orthorhombic PtTiSi2 (platinum titanium silicide) (space group Pmn21, No. 31)
functional: PET-OMat-S (machine-learned potential)
lowest optical phonon at the zone centre (negative if imaginary): 83.75 cm⁻¹